[scalar-relativistic CCSD(T)] isolated neutral P–P diatomic system, lowest-energy spin-unrestricted solution found (remark: unlike r2SCAN's): net number of unpaired spins at a separation of 0.5 Å = 0.00
[scalar-relativistic r²SCAN] free pair of neutral manganese and krypton atoms, lowest-energy spin-unrestricted solution found: net number of unpaired spins at a separation of 3.25 Å = 5, net number of unpaired spins at a separation of 3.5 Å = 5, net number of unpaired spins at a separation of 3.75 Å = 5
[scalar-relativistic LDA] free pair of neutral potassium and strontium atoms, lowest-energy spin-unrestricted solution found (remark: unlike r2SCAN's): net number of unpaired spins at a separation of 1 Å = 1
[scalar-relativistic CCSD(T)] free pair of neutral sulfur and xenon atoms, lowest-energy spin-unrestricted solution found (remark: unlike r2SCAN's): net number of unpaired spins at a separation of 0.6 Å = 4, net number of unpaired spins at a separation of 2.6 Å = 0.00